Simulation summary

compound  system  functional  remark  result
Cu2O(100) with 5.6 bridging OH per nm² (a model of copper's native oxide)  reaction Ru(EtCp)2 → C14H17Ru* + H* (by C-H scission, and then H2O leaves to the gas; Ru(EtCp)2 = bis(ethylcyclopentadienyl)ruthenium) at a full inhibitor layer of (dimethylamino)trimethylsilane (bound by SiMe3(NMe2) + H* → SiC3H9* + C2H7N; 2.8 per nm²), 1.43 nm² cell, gas at 10 Pa  transition-state theory on HSE06-D3(BJ)//r²SCAN+rVV10  not checked against measurements; a higher saddle may lie on the way; a surface atom is drawn up, over an unknown barrier; an unconfirmed saddle; with estimated vibrations  log10 of net reaction events per site per second at 150 °C, disregarding competing reactions -34.8; log10 of net reaction events per site per second at 250 °C, disregarding competing reactions -27.7; log10 of net reaction events per site per second at 350 °C, disregarding competing reactions -22.8
bare Mo(110) surface  reaction MoO2Cl2 → MoOCl2* + O* at a full inhibitor layer of N,N-dimethylaniline (bound by PhNMe2 → C8H10N* + ½ H2; 2.0 per nm²), in-plane cell area 1.54 nm², pressure of the gas 10 Pa  transition-state theory on r²SCAN+rVV10  not checked against measurements; an unconfirmed saddle; the product can fall back, so it assumes a further step that takes 1 s; with estimated vibrations  log10 of net reaction events per site per second at 250 °C, disregarding competing reactions -5.3; log10 of net reaction events per site per second at 400 °C, disregarding competing reactions -4.1; log10 of net reaction events per site per second at 550 °C, disregarding competing reactions -3.4
Si(110):H with one Si–H bond per top-layer atom  reaction B2H6 → B2H5* + H* (opening one of the surface's Si-Si bonds), in-plane cell area 1.25 nm², pressure of the gas 10 Pa  transition-state theory on ωB97M-V//r²SCAN+rVV10  r2SCAN+rVV10 missed its lab check on sticking probabilities; with estimated vibrations  log10 of net reaction events per site per second at 150 °C, disregarding competing reactions -30.6; log10 of net reaction events per site per second at 250 °C, disregarding competing reactions -24.4; log10 of net reaction events per site per second at 350 °C, disregarding competing reactions -20.2; log10 of net reaction events per site per second at 450 °C, disregarding competing reactions -17.1
hydroxylated m-ZrO2(-111) with 4.5 × 10¹⁴ bridging OH/cm²  reaction O-H* + HfCp2Me2 → O-Hf(C5H5)Me2* + CpH (HfCp2Me2 = bis(cyclopentadienyl)dimethylhafnium), in-plane cell area 1.33 nm², pressure of the gas 10 Pa  transition-state theory on optB88-vdW//r²SCAN+rVV10  r2SCAN+rVV10 missed its lab check on sticking probabilities; a lower path may exist; includes a rearrangement of the surface; with estimated vibrations  log10 of net reaction events per site per second at 150 °C, disregarding competing reactions 1.7; log10 of net reaction events per site per second at 250 °C, disregarding competing reactions 0.9; log10 of net reaction events per site per second at 350 °C, disregarding competing reactions 0.4; log10 of net reaction events per site per second at 450 °C, disregarding competing reactions 0.1
bare Ru(0001) surface  reaction HfCpCl3 → Hf(C5H5)Cl2* + Cl* (HfCpCl3 = trichloro(cyclopentadienyl)hafnium), in-plane cell area 1.01 nm², pressure of the gas 10 Pa  transition-state theory on r²SCAN+rVV10  this method missed its lab check on sticking probabilities; the adsorbed molecule has a nearly broken bond; the product can fall back, so it assumes a further step that takes 1 s  log10 of net reaction events per site per second at 150 °C, disregarding competing reactions -4.8; log10 of net reaction events per site per second at 250 °C, disregarding competing reactions -3.8; log10 of net reaction events per site per second at 350 °C, disregarding competing reactions -3.1; log10 of net reaction events per site per second at 450 °C, disregarding competing reactions -2.7
amorphous HfO2 with 6.7 OH/nm²  reaction O-H* + Hf(NEtMe)4 → O-Hf(NEtMe)3* + HNEtMe (Hf(NEtMe)4 = tetrakis(ethylmethylamido)hafnium) at a full inhibitor layer of butylphosphonic acid (bound by BuPO3H2 + OH* → PC4H10O3* + H2O; 3.3 per nm²), in-plane cell area 1.19 nm², pressure of the gas 10 Pa  transition-state theory on optB88-vdW//r²SCAN+rVV10  not checked against measurements; a structure isn't fully relaxed; from a constrained structure, not a true saddle; one patch of a glass that a learned potential made; other bonds change too; the final products' energy is unknown; with estimated vibrations  log10 of net reaction events per site per second at 150 °C, disregarding competing reactions -47.7; log10 of net reaction events per site per second at 250 °C, disregarding competing reactions -39.9; log10 of net reaction events per site per second at 350 °C, disregarding competing reactions -34.7
amorphous Si3N4 with 4.3 NH2 and 4.3 NH per nm²  reaction Mo(CO)6 → Mo(CO)5* + CO at a full inhibitor layer of hexafluoroacetylacetone (enol) (bound by Hhfac + NH2* → C5HO2F6* + NH3; 1.7 per nm²), less one molecule per cell,, 1.16 nm² cell, gas at 10 Pa  transition-state theory on optB88-vdW//r²SCAN+rVV10  not checked against measurements; its edge-sharing tetrahedra may be unusually reactive; one patch of a glass that a learned potential made; the slab has a lower form; with estimated vibrations  log10 of net reaction events per site per second at 150 °C, disregarding competing reactions -9.6; log10 of net reaction events per site per second at 250 °C, disregarding competing reactions -7.8; log10 of net reaction events per site per second at 350 °C, disregarding competing reactions -6.6
bare TiN(100)  reaction HfCp2Cl2 → C10H9Cl2Hf* + H* (by C-H scission, with the H going to the surface's N; HfCp2Cl2 = dichlorobis(cyclopentadienyl)hafnium), 1.16 nm² cell, gas at 10 Pa  transition-state theory on optB88-vdW//r²SCAN+rVV10  r2SCAN+rVV10 missed its lab check on sticking probabilities; the product can fall back, so it assumes a further step that takes 1 s; with estimated vibrations  log10 of net reaction events per site per second at 150 °C, disregarding competing reactions -7.3; log10 of net reaction events per site per second at 250 °C, disregarding competing reactions -7.9; log10 of net reaction events per site per second at 350 °C, disregarding competing reactions -8.8; log10 of net reaction events per site per second at 450 °C, disregarding competing reactions -9.4
methylated amorphous SiO2 (a model of SiOCH), with 2.8 Si-CH3 and 1.4 OH per nm², carrying the product of O-H* + Ru(cymene)(chd) → O-Ru(cymene)(chd·H)*  reaction Ru(cymene)(chd·H)* + H2 → RuH(cymene)* + chd·H2, in-plane cell area 1.45 nm², pressure of the gas 10 Pa  transition-state theory on rev-vdW-DF2//r²SCAN+rVV10  not checked against measurements; a higher saddle may lie on the way; a lower path may exist; one patch of a glass that a learned potential made; the slab may have a lower form  log10 of net reaction events per site per second at 150 °C, disregarding competing reactions -4.3; log10 of net reaction events per site per second at 250 °C, disregarding competing reactions -2.7; log10 of net reaction events per site per second at 350 °C, disregarding competing reactions -1.7; log10 of net reaction events per site per second at 450 °C, disregarding competing reactions -0.9
amorphous Ta2O5 with 4.7 OH/nm²  reaction O-[C3H9Si]* + Ru(EtCp)2 → O-Ru(EtCp)* + [C3H9Si]EtCp (Ru(EtCp)2 = bis(ethylcyclopentadienyl)ruthenium) at a full inhibitor layer of (dimethylamino)trimethylsilane (bound by SiMe3(NMe2) + H* → SiC3H9* + C2H7N; 3.9 per nm²), in-plane cell area 1.27 nm², pressure of the gas 10 Pa  transition-state theory on r²SCAN+rVV10  not checked against measurements; crowded by its periodic images; from a constrained structure, not a true saddle; one patch of a glass that a learned potential made; the final products' energy is unknown; the slab has a lower form; with estimated vibrations  log10 of net reaction events per site per second at 150 °C, disregarding competing reactions -71.0; log10 of net reaction events per site per second at 250 °C, disregarding competing reactions -57.9; log10 of net reaction events per site per second at 350 °C, disregarding competing reactions -49.0
a-MoO3 surface (4.1 OH nm⁻²) representing the native oxide of molybdenum  reaction O-H* + MoO2Cl2 → O-MoO2Cl* + HCl, in-plane cell area 1.46 nm², pressure of the gas 10 Pa  transition-state theory on r²SCAN+rVV10  this method missed its lab check on sticking probabilities; an upper limit; from a constrained structure, not a true saddle; one patch of a glass that a learned potential made; with estimated vibrations  log10 of net reaction events per site per second at 150 °C, disregarding competing reactions -1.7; log10 of net reaction events per site per second at 250 °C, disregarding competing reactions -1.5; log10 of net reaction events per site per second at 350 °C, disregarding competing reactions -1.3; log10 of net reaction events per site per second at 450 °C, disregarding competing reactions -1.1
amorphous Al2O3 with 7.2 OH per nm²  reaction [C4H12NSi]* + Ru(tmm)(CO)3 → [C4H12NSi]Ru(tmm)(CO)2* + CO (Ru(tmm)(CO)3 = tricarbonyl(trimethylenemethane)ruthenium) at a full inhibitor layer of bis(dimethylamino)dimethylsilane (bound by SiMe2(NMe2)2 + H* → SiC4H12N* + C2H7N; 1.8 per nm²), 1.11 nm² cell, gas at 10 Pa  transition-state theory on optB88-vdW//r²SCAN+rVV10  not checked against measurements; an unconfirmed saddle; one patch of a glass that a learned potential made; the slab has a lower form; with estimated vibrations  log10 of net reaction events per site per second at 150 °C, disregarding competing reactions -17.3; log10 of net reaction events per site per second at 250 °C, disregarding competing reactions -14.3; log10 of net reaction events per site per second at 350 °C, disregarding competing reactions -12.3
bare W(110)  reaction HfCp(NMe2)3 → C11H22HfN3* + H* (by C-H scission; HfCp(NMe2)3 = (cyclopentadienyl)tris(dimethylamido)hafnium) at a full inhibitor layer of 1,3-dimethylimidazol-2-ylidene (bound by IMe → C5H7N2* + ½ H2; 3.4 per nm²), less one molecule per cell,, 1.48 nm² cell, gas at 10 Pa  transition-state theory on r²SCAN+rVV10  not checked against measurements; assumes that the H is carried off; with estimated vibrations  log10 of net reaction events per site per second at 150 °C, disregarding competing reactions 3.7; log10 of net reaction events per site per second at 250 °C, disregarding competing reactions 1.8; log10 of net reaction events per site per second at 350 °C, disregarding competing reactions 0.4
bare Cu(111) surface  reaction [C2H5S]* + HfCp(NMe2)3 → NMe2* + [C2H5S]Hf(C5H5)(NMe2)2 (HfCp(NMe2)3 = (cyclopentadienyl)tris(dimethylamido)hafnium) at a full inhibitor layer of ethanethiol (bound by EtSH → C2H5S* + ½ H2; 6.1 per nm²), in-plane cell area 1.48 nm², pressure of the gas 10 Pa  transition-state theory on r²SCAN+rVV10  not checked against measurements; a higher saddle may lie on the way; a surface atom is drawn up, over an unknown barrier; an inhibitor lifts off the surface, over an unknown barrier; an unconfirmed saddle; the separated products may be too high; with estimated vibrations  log10 of net reaction events per site per second at 150 °C, disregarding competing reactions -31.8; log10 of net reaction events per site per second at 250 °C, disregarding competing reactions -26.7; log10 of net reaction events per site per second at 350 °C, disregarding competing reactions -23.3